Formula, Space group, Functional, E_f [eV atom⁻¹]
CaPt2Cd, Fm-3m, GGA-PBEsol, -0.49
trigonal S4SiSn, P-3m1, GGA-PBE, 0.25